Simulation summary

Crystal & Symmetry & System & Theory & Remark & Result \\
\hline
interstitial N near the interface of SiO2 on Si3N4 & - & 1.7 Å into the amorphous SiO2 from interface 1, bonded to 3 Si at charge +1, bonded to 2 Si at charge -3 & r2SCAN & one site in one model; a metastable level in HSE06; includes a wider rearrangement of the stack; the defect moves or rebonds away from this site; not converged with the cell's size; its depth differs with its charge; the same calculation in HSE06 missed its lab check & (-1/-2) charge transition level above the VBM of amorphous Si3N4 1.70 eV; (-2/-3) charge transition level above the VBM of amorphous Si3N4 0.49 eV \\
amorphous phase of In-Ga-Zn-O with 3:2:1 cation stoichiometry & - & In atom (bonded to 6 O; 3.84 Å from the defect) at an O vacancy holding one H (charge +1; as H on metal; the missing O was bonded to 1 Ga and 3 Zn; nearest metals Ga at 1.8 Å, Zn at 2.1 Å, Zn at 2.4 Å, Zn at 2.5 Å and In at 3.2 Å) & HSE06 on r²SCAN geometries & such values missed their lab check, which had only other elements; a learned potential made the glass & ¹¹⁵In C_Q 272 MHz \\
monoclinic ZrO2 & P21/c & interstitial N, net spin 1 μB at charge +4 and 0 μB at charge +3, in a metastable form at charge +3 & HSE06 & one charge is never the lowest (negative U) & charge-state transition level (+4/+3) referenced to the VBM 0.85 eV; charge-state transition level (+4/+3) under the CBM 4.44 eV \\
a free-standing (0001) film of 10 cation layers cut from wurtzite (P63mc) GaN & - & 2×2 cell, with 1 × (N³⁻ added on the positive face and N³⁻ taken off on the negative face) per 35 Å² cell & r²SCAN+rVV10 & not checked against measurements & distance between cation planes 1 and 2, counting from the positively polarised side 2.608 angstrom; distance between cation planes 2 and 3, counting from the positively polarised side 2.595 angstrom; distance between cation planes 3 and 4, counting from the positively polarised side 2.590 angstrom; distance between cation planes 4 and 5, counting from the positively polarised side 2.589 angstrom; distance between cation planes 5 and 6, counting from the positively polarised side 2.588 angstrom; distance between cation planes 6 and 7, counting from the positively polarised side 2.588 angstrom \\
AlSb & F-43m & cleavage fracture on (111) planes, cut between atomic planes 2.67 Å apart, with Al outermost on one side and Sb on the other & r2SCAN & - & rigid decohesion energy at an opening of 1.05 Å 1.122 J/m2; rigid decohesion energy at an opening of 1.4 Å 1.500 J/m2; rigid decohesion energy at an opening of 1.9 Å 1.865 J/m2; rigid decohesion energy at an opening of 2.6 Å 2.097 J/m2; rigid decohesion energy at an opening of 3.6 Å 2.188 J/m2 \\
LaAlO3 glass & - & one Ne atom & rev-vdW-DF2 on r²SCAN+rVV10 geometries & not checked against measurements; a learned potential made the glass; in some cells the top is approximate, as no saddle converged & overall permeation barrier along the optimal minimum-energy path (MEP) through the glass, referenced to the isolated gas species (5-cell median) 1.94 eV \\
a 2-atom Nb cluster on α-cristobalite SiO2(101) with 2.4 OSiMe3 and 2.4 OH per nm² & - & lowest form found, unreacted with the surface & HSE06+D3(BJ)//r²SCAN+rVV10 & the same calculation in r2SCAN+rVV10 missed its lab check; an atom lies within the surface; may include a change of the surface itself; rests on an intact structure that is metastable against reacting with the surface; the flat form isn't level & binding energy per atom relative to isolated adatoms (positive = bound) 1.38 eV; energy to remove one atom from the cluster as an isolated adatom 2.77 eV \\
H3O⁺-assisted cleavage of the Ga–N bond by HF in water for the Ga(OH)F(H2O)-NHGa(OH)2(H2O) cluster model of GaN & - & 3 further explicit waters, etchant at 1 mol/L, its parts already together, a path on which the metal first binds the new group & LC-ωPBE-D3(BJ)/SMD//B3LYP-D4 & this method missed its lab check; the change with temperature is unreliable; the metal has fewer neighbors than in many solids, so may react far more easily than its film; the metal may hold too few waters; ωB97M-V's barriers on metals are below measured ones; forms with a further bridge, which can be much lower, were left out & per-bond log10 TST rate (rate in s⁻¹) for 1 M preassociated etchant at T = 80 °C 1.1 \\
amorphous InGaZnO4 with 6.9 OH per nm² & - & band of the bend of OH bonded to Ga and In (the higher in wavenumber of 2 such; one mode per cell) at the reacting site after the step O-H* + HfCl4 → O-HfCl3* + HCl, 1.2 nm² cell & PBEsol & such values missed their lab check in r2SCAN+rVV10; one small patch, and a learned potential made the glass; the product may have lower forms & harmonic vibrational wavenumber ν̃ 1124 cm^-1 \\
Al(C2H5)3* → Al(C2H5)2* + C2H5* over NiAl(110) terminated by Al and Ni, C2H5 precoverage 3.2 nm⁻² & - & 0.94 nm² cell & harmonic transition-state theory on rev-vdW-DF2 & this method missed its lab check on clean surfaces' barriers; the saddle has no imaginary mode on a rigid slab; any barrier to entering the layer is left out; may be too fast, as any rise to the separated fragments isn't counted & decadic logarithm of the reactive sticking coefficient at 300 °C in the absence of blocking by the layer -0.3 \\
clean Pt(111) single-crystal surface & - & ordered monolayer of the phosphonic acid C11H23O3P (R-PO(OH)2 → RPO3H* + ½ H2, R = undec-10-enyl), 5 molecules per nm², 1 per cell & rev-vdW-DF2 & this kind of calculation missed its lab check; includes a rearrangement of the surface & SAM thickness (uncoated surface's top atom to molecules' top atom, H atoms excluded) 15.2 angstrom \\
amorphous indium-gallium oxide (2:1 In:Ga) & - & In atom (bonded to 6 O at 2.11 to 2.28 Å), defect-free, quenched sample 7 & HSE06 on r²SCAN geometries & such values missed their lab check, which had only other elements; a learned potential made the glass; the sign means little, as η is near 1 & ¹¹⁵In C_Q -148 MHz \\
Rh–CF3C(O)CC(CF3)O bond cleavage in adsorbed Rh(CF3C(O)CC(CF3)O) on Rh(100), with both fragments staying adsorbed & - & - & rev-vdW-DF2 & - & Rh-F bond length in the transition state (breaking bond) 3.04 angstrom; transition-state imaginary-mode wavenumber with immobile slab atoms, sign dropped 74 cm^-1; net adsorbate charge at the transition state from Bader analysis -1.15 e; change in forward activation energy on including zero-point energy -0.01 eV \\
H at an interstitial site in amorphous Ga-Zn oxide (Ga:Zn = 1:2 at. ratio) & - & 156-atom sample no. 6 & HISS + transition-state theory with r²SCAN prefactors & a learned potential made the glass; the activation energy is too high, to judge by measurements & log10 D_0 (cm²/s), q = +1, 100–400 °C -0.7 \\
interstitial O near the interface of SiO2 on the polar faces of Al0.25Ga0.75N & - & 2.4 Å into the Al0.25Ga0.75N from interface 2, the N face, (000-1), of Al0.25Ga0.75N against SiO2, bonded to 2 Al + 2 Ga at charge +2, bonded to 2 Al + 1 Ga at charge -2 & HSE06 & one site in one model; includes a wider rearrangement of the stack; the defect moves or rebonds away from this site; this method missed its lab check; includes rebonding & ΔQ = (Σ m_i ΔR_i²)^½ between charge states +2 and 0 16.7 amu^½ Å \\
Sb diffusing along the (10-12)[1-210] STGB of hcp Ru & - & - & PBEsol & the same calculation in r2SCAN missed its lab check & energy difference between substitutional Sb and the most stable state of Sb there 0.00 eV; energy of the Sb–vacancy pair on the Ru lattice sites above the Sb ground-state configuration there 1.01 eV \\